DFT results

F₄FeTl in P4/mbm / r²SCAN+U / calculated energy gap: 3.36 eV
LaPd₆Y in Fm-3m / PBEsol / E_form: -0.83 eV per atom
Cs₇F₁₁Fe₂ in Cmmm / r²SCAN+U / calculated density: 4.71 g/cm3 / E_compound − E_competing phases: 56 meV per atom
U3CS in C2 / r²SCAN / calculated density: 13.62 g/cm3 / cohesive energy (E_coh): 6.13 eV per atom / Fermi-level density of states: 1.214 per eV per atom